DFT results

Calculations on cubic rhodium manganese silicide (Rh₂MnSi) [Fm3̄m] with r2SCAN meta-GGA yield a magnetization of 1.11 T and a spin polarization at E_F of 85 %.
With r2SCAN shifted to the HSE06 gap, we obtain for low-temperature monoclinic barium bismuthate [P2₁/c] a long-wavelength index of refraction of 2.71, a high-frequency dielectric constant of 7.35, a RI at 589 nm of 1.91, an optical birefringence (λ → ∞) of 0.086, a birefringence value (Δn) at λ = 589 nm of 0.173 and a direct-transition absorption onset at α = 1 × 10⁴ cm⁻¹ of 1.79 eV. Experimentally, BaBiO3 (C2/m) has an electronic permittivity of 5.7.
With r2SCAN meta-GGA, we obtain for Rb2NpO4(O2) [Immm] a valence-band separation E_v1 − E_v2 within the VBM spin channel of 0.20 eV.
With r2SCAN+rVV10, we obtain for Gd2PCl2 [P-3m1] a ⟨V_Bader⟩(Gd) of 17.5 Å³, a ⟨V_Bader⟩(P) of 28.6 Å³ and a ⟨V_Bader⟩(Cl) of 31.3 Å³.